Task: estimate the r²SCAN result for TaTiCAs in No. 164.
Answer: worst-axis resistivity scaling figure of merit ρ0 × λ 33.7 ×10⁻¹⁶ Ω m²

Q: What does r²SCAN give for V14MoAl in P4/mmm?
A: The number of 3d electrons per vanadium atom in filled states is 4.0, the occupied V 3d band center relative to the Fermi level is -1.42 eV, the number of 4d electrons per molybdenum atom in filled states is 5.5, the occupied Mo 4d band center relative to the Fermi level is -2.36 eV, the number of 3p electrons per aluminum atom in filled states is 2.7 and the occupied Al 3p band center relative to the Fermi level is -2.73 eV.